Simulation summary

Ag3PTe4 [I-42m]; r²SCAN (remark: doubtful: the gap is so narrow that the bands may be crossed or inverted); calculated energy band gap 0.13 eV